| formula | symmetry | system | theory | net spin moment [μ_B/atom] |
|---|---|---|---|---|
| Co5 Ge6 Hf1 Ni1 | Cmm2, #35 | at 15 GPa | vdW-DF-cx | 0.00 |
| Co2 Fe1 Ni1 | P4/mmm, #123 | +1% biaxial strain in the (100) plane, other dimensions held | revTPSS | 1.64 |
| Fe1 Li1 S2 | P3̄m1, #164 | - | SCAN | 0.25 |
| Mn2 Pd1 Pt1 | Pmmm, #47 | - | DFT-r2SCAN | 0.00 |